## clean (111) surface of copper, surface Cu atom (bonded to 9 Cu, and to Cl of the adsorbate; level with the adsorbate-free surface's top heavy atom; one of 3 alike) beside reacted SiMe2Cl2 (split into C2H6ClSi (on Cu) and Cl (on Cu)), areal coverage of 1.14 per square nanometer
r2SCAN+rVV10 results
remark: other products may be lower
shortest Cu-Cu bond distance: 2.48 angstrom
Cu-Cu bond length (max): 2.58 angstrom
r(Cu_surf–Cl_ads): 2.39 angstrom